{"formula": "Zn6S5Te", "sg": "P3m1", "xc": "PET-OMat-S (machine-learned potential)", "remark": "without LO-TO splitting", "top optical phonon [cm-1]": 328}
{"formula": "Mo2PtB2", "sg": "Immm", "xc": "r²SCAN+SOC", "density of states within about 0.2 eV of the Fermi level [states/eV per atom]": 0.411}